DFT results

With PET-OMAD-S (machine-learned potential), we obtain for MgYAu2 (space group Amm2, No. 38) (remark: without LO-TO splitting) a highest zone-center phonon frequency of 205 cm-1.

Calculations on La2SbTe (space group Cmme, No. 67) with DFT (PBEsol) (remark: without LO-TO splitting) yield a highest zone-center phonon frequency of 152 cm-1.

With GFN1-xTB (tight binding), we obtain for RuCu8 (space group I4/mmm) (remark: without LO-TO splitting) a highest zone-center phonon frequency of 146 cm-1.

Calculations on Y2Co2In (space group P4/mbm, No. 127) with PET-OMat-S (machine-learned potential) (remark: without LO-TO splitting) yield a highest zone-center phonon frequency of 242 cm-1.

Calculations on Sc5SbTe4 (space group Immm) with PET-MAD-S 1.6 (machine-learned potential) (remark: without LO-TO splitting) yield a highest zone-center phonon frequency of 211 cm-1.

Calculations on Cd5Cu (space group Cmmm, No. 65) with PET-OMAD-S (machine-learned potential) (remark: without LO-TO splitting) yield a highest zone-center phonon frequency of 150 cm-1.

With MACE-MPA-0 (machine-learned potential), we obtain for CoCu3 (space group I4/mmm, No. 139) (remark: without LO-TO splitting) a highest zone-center phonon frequency of 231 cm-1.

With rVV10, we obtain for C6H7NS3 (space group P21/m) (remark: without LO-TO splitting) a highest zone-center phonon frequency of 3130 cm-1.

With rVV10, we obtain for CuFeBi (space group P4/nmm, No. 129) (remark: without LO-TO splitting) a highest zone-center phonon frequency of 216 cm-1.

With EAM (force field), we obtain for Co3Cu2Pd2Ni (space group P-4m2, No. 115) (remark: without LO-TO splitting) a highest zone-center phonon frequency of 273 cm-1.

Calculations on BaCdBiBr (space group P4/nmm, No. 129) with DFT (PBEsol) (remark: without LO-TO splitting) yield a highest zone-center phonon frequency of 143 cm-1.

Calculations on Cr2Fe5Ni (space group I4/mmm) with PET-OMat-S (machine-learned potential) (remark: without LO-TO splitting) yield a highest zone-center phonon frequency of 304 cm-1.

With SevenNet-l3i5 (machine-learned potential), we obtain for NbMoCr2C2 (space group Pm) (remark: without LO-TO splitting) a highest zone-center phonon frequency of 717 cm-1.

Calculations on Ga2BN3 (space group Imm2, No. 44) (at 2.5 GPa) with MACE-MPA-0 (machine-learned potential) (remark: without LO-TO splitting) yield a highest zone-center phonon frequency of 856 cm-1.

With DFT (PBEsol), we obtain for Ag7Pb3 (space group C2/m, No. 12) (remark: without LO-TO splitting) a highest zone-center phonon frequency of 126 cm-1.

With MACE-MPA-0 (machine-learned potential), we obtain for PbPdPt2O6 (space group Cmmm, No. 65) (remark: without LO-TO splitting) a highest zone-center phonon frequency of 566 cm-1.

Calculations on Cs2TeCl2Br4 (space group I4/mmm) with PET-OMat-S+D3(BJ) (machine-learned potential) (remark: without LO-TO splitting) yield a highest zone-center phonon frequency of 246 cm-1.

Calculations on C6H4N2Se (space group P2_1/c, No. 14) (at 3 GPa) with r2SCAN+D3(BJ) (remark: without LO-TO splitting) yield a highest zone-center phonon frequency of 3235 cm-1.

With GFN1-xTB (tight binding), we obtain for Ti3S3Se2Te (space group P3m1) (remark: doubtful: it relaxed to a cell whose proportions differ from the given one's by over 8%; without LO-TO splitting) a highest zone-center phonon frequency of 359 cm-1.

With SevenNet-l3i5 (machine-learned potential), we obtain for ScLaSe3 (space group P2_1/m, No. 11) (remark: without LO-TO splitting) a highest zone-center phonon frequency of 293 cm-1.

Calculations on AlPSe (space group P21/m) with rev-vdW-DF2 (remark: without LO-TO splitting) yield a highest zone-center phonon frequency of 490 cm-1.

With DFT (PBEsol), we obtain for Cs2RuF6 (space group P-3m1, No. 164) (remark: without LO-TO splitting) a highest zone-center phonon frequency of 574 cm-1.

With PET-OMat-S (machine-learned potential), we obtain for TiTaIrRu5 (space group Pmm2, No. 25) (remark: without LO-TO splitting) a highest zone-center phonon frequency of 217 cm-1.

Calculations on CaAl2Se2S2 (space group P-4, No. 81) with PET-OMat-S (machine-learned potential) (remark: without LO-TO splitting) yield a highest zone-center phonon frequency of 464 cm-1.